formula & space group & case & method & density of states within about 0.2 eV of the Fermi level [states/eV per atom] \\
\hline
Zr4CrZn3 & P4/mmm & - & LDA & 0.753 \\
AlTi$_{3}$ & I4/mmm & (100) surface, 7.9 Å film & HSE06 & 0.787 \\
MoTiSi & P$\bar{6}$2m & (10$\bar{1}$0) surface, 11.9 Å film & HSE12s & 0.522 \\
211 MAX phase AlTa$_{2}$C & - & - & vdW-DF3-opt1 & 0.339 \\